crystal; symmetry; functional; remark; result
monoclinic Ag3ScIn2Te6; C2; r²SCAN-L; doubtful; m_h* (harmonic average over directions) 0.479 m_e
rhombohedral Mg2CdZnO4; R3m; DFT-LDA; -; m_h* (harmonic average over directions) 1.123 m_e
triclinic AgGaGeSeS3; P1; r²SCAN+D3(BJ)-ATM; doubtful; m_h* (harmonic average over directions) 1.723 m_e
tetragonal Cs2SrZnI2Br4; I4/mmm; DFT (PBEsol); -; m_h* (harmonic average over directions) 1.056 m_e
monoclinic P2Te2O7; C2/m; BEEF-vdW; -; m_h* (harmonic average over directions) 1.276 m_e
rhombohedral Sr3CaN2F2; R-3m; HSE06 hybrid DFT; doubtful; m_h* (harmonic average over directions) 2.208 m_e
rhombohedral Ti2Pt2GeSi; R3m; GLLB-SC; -; m_h* (harmonic average over directions) 0.671 m_e
trigonal Cd6S2SeTe3; P3m1; r2SCAN meta-GGA; -; m_h* (harmonic average over directions) 0.263 m_e
orthorhombic ordered Sn0.25Ge0.125Si0.625; Pmm2; LAK; -; m_h* (harmonic average over directions) 0.174 m_e
Zn5S2Te3; I-4m2; r2SCAN meta-GGA; -; m_h* (harmonic average over directions) 0.296 m_e
monoclinic LiCdGaTe3; Cm; DFT (PBEsol); -; "m_h* (harmonic average over directions) 0.289 m_e; shear modulus (VRH average) 12.39 GPa; VRH Young's modulus 32.86 GPa; Hill-averaged Poisson ratio 0.326; isotropic aggregate V_P 3.056 km/s"
orthorhombic RbCaAuS2; Cmme; r2SCAN meta-GGA; -; m_h* (harmonic average over directions) 1.334 m_e